DFT results

RbTl2NbSe4 (I-42m), under 3 GPa / MACE-MPA-0 (machine-learned potential) / min. optical phonon freq. at Γ (imag. as negative) 27.20 1/cm